Calculated properties

formula & symmetry & functional & V/N [Å³/atom] \\
\hline
Ru$_2$Y$_2$I & P6$_3$/mmc & r2SCAN+rVV10 & 26.0 \\